Computed values

| formula | space group | method | remark | formation energy [eV per atom] | experiment |
|---|---|---|---|---|---|
| Ni2HfTiO6 | R3 | PBE | - | -2.14 | - |
| Y4Sc2AlInN8 | Pm | PBE | - | -1.35 | - |
| Sr3Ca3Hg4 | Amm2 | MACE-MPA-0 (machine-learned potential) | - | -0.46 | - |
| Hf2SSe3 | Pm | r2SCAN+D3(BJ) | - | -1.65 | - |
| YCuAs2 | P4/nmm | LDA | doubtful: it includes the strain energy of another functional's geometry | -0.89 | - |
| cubic boron phosphide | - | PBE | - | -0.43 | formation enthalpy -27.6 kcal/mol (cubic, 298 K) |
| rhombohedral PtSe₈Sn₃ | R-3m | PBEsol | - | -0.37 | - |
| trigonal Ba₂O₉Sn₃Sr | P-3m1 | r2SCAN | doubtful: it includes the strain energy of another functional's geometry | -2.49 | - |